Calculated properties

reaction Ru(chd)(CO)2* → Ru(CO)2* + chd* on Ru(0001), chd: 1,3-cyclohexadiene by rev-vdW-DF2 (remark: this method missed its lab check; DFT didn't follow the whole path; the saddle is mainly another motion than the bond's breaking) => activation barrier from the adsorbed reactant 1.35 eV